Computed values

| Formula | Symmetry | Case | Functional | Result |
|---|---|---|---|---|
| AgAl | Pmmn | V_Ag^{0} center, 32-atom host supercell | v2-sregTM | N(E) within ~0.4 eV of EF 0.270 states/eV per atom |
| ZrMo2N3 | P63/mcm | - | r²SCAN | N(E) within ~0.4 eV of EF 0.455 states/eV per atom |
| CaYPd6 | P-6m2 | - | PBEsol | N(E) within ~0.4 eV of EF 0.763 states/eV per atom |
| α′-CoFe | - | Sc_Co center, dopant: Sc, 12.5% | HSE03 | N(E) within ~0.4 eV of EF 0.330 states/eV per atom; spin polarization P close to the Fermi level -23.54 %; total spin magnetic moment of the cell 35.55 μB; maximum spin magnetic moment on a single atom 3.214 μB |
| Ta4Mo3 | R-3m | Hf_Ta center (site 1 of 2), sublattice concentration 1/16 | OFR2 | N(E) within ~0.4 eV of EF 0.844 states/eV per atom |
| Zr10NiSnSb4 | C2 | Ni_Zr^{0} center (6-fold site), 32-atom host supercell | r2SCAN+rVV10 | N(E) within ~0.4 eV of EF 0.848 states/eV per atom |
| Pt6Cu5 | P1 | Zn_Cu center (site 4 of 5), sublattice concentration 1/15 | HSE06 | N(E) within ~0.4 eV of EF 0.432 states/eV per atom |
| ZrP | R3m | S_P center (site 2 of 2), sublattice concentration 1/14 | PBEsol | N(E) within ~0.4 eV of EF 0.314 states/eV per atom |
| RhCo4Ga5 | P4/mmm | V_Co^{0} center (next to 6 Co and 8 Ga), 40-atom host supercell | PBEsol | N(E) within ~0.4 eV of EF 0.523 states/eV per atom; spin polarization P close to the Fermi level 4.74 %; maximum spin magnetic moment on a single atom 0.435 μB |
| TiFeSi | P-62m | Si_Ti^{0} center, 27-atom host supercell | PBEsol | N(E) within ~0.4 eV of EF 0.655 states/eV per atom; spin polarization P close to the Fermi level 8.04 %; total spin magnetic moment of the cell 4.641 μB; maximum spin magnetic moment on a single atom 0.963 μB |
| A15 Nb3Te | - | - | r2SCAN+SOC | N(E) within ~0.4 eV of EF 0.497 states/eV per atom |
| Ni3AgCu2Al8 | Pm | - | HSE06 | N(E) within ~0.4 eV of EF 0.289 states/eV per atom; mixing energy relative to Ag2CuAl4 and Ni2CuAl4 in the R3m structure 17.16 meV per atom |
| Ti2NbC2N | I4mm | - | HSE06 | N(E) within ~0.4 eV of EF 0.266 states/eV per atom |
| Zr2Ir2CoNiAl2 | P-4m2 | - | r²SCAN | N(E) within ~0.4 eV of EF 0.454 states/eV per atom; spin polarization P close to the Fermi level 31.88 %; maximum spin magnetic moment on a single atom 1.480 μB |
| Ni2CuBi4 | P21/m | Ag_Cu center, sublattice concentration 1/4 | HISS | N(E) within ~0.4 eV of EF 0.267 states/eV per atom |
| Ta2Pd | Fmmm | Mo_Ta center, sublattice concentration 1/18 | PBEsol | N(E) within ~0.4 eV of EF 0.721 states/eV per atom |
| Ti2V2C3N | R-3m | Sn_V center, sublattice concentration 1/8 | LDA | N(E) within ~0.4 eV of EF 0.446 states/eV per atom |
| Ba3SrAg | Pm-3m | Pd_Ag center, dopant: Pd, 25% | TM | N(E) within ~0.4 eV of EF 1.224 states/eV per atom |
| Cu7GaSi2 | I4/mmm | - | vdW-DF2 | N(E) within ~0.4 eV of EF 0.306 states/eV per atom |
| Y2ScAs2 | P4/mbm | Sb_As center, sublattice concentration 1/12 | HSE06 | N(E) within ~0.4 eV of EF 0.585 states/eV per atom |
| Mg5Ag5Zn2 | C2/m | Sn_Zn center, sublattice concentration 1/6 | r²SCAN | N(E) within ~0.4 eV of EF 0.284 states/eV per atom |
| Fe5Pt4Pd | P2/m | - | r²SCAN | N(E) within ~0.4 eV of EF 0.627 states/eV per atom; spin polarization P close to the Fermi level -54.22 %; maximum spin magnetic moment on a single atom 3.331 μB |
| NiPtBi2 | P-3m1 | - | BEEF-vdW | N(E) within ~0.4 eV of EF 0.560 states/eV per atom |
| AgTeF6 | Fm-3m | - | r2SCAN+SOC | N(E) within ~0.4 eV of EF 0.171 states/eV per atom |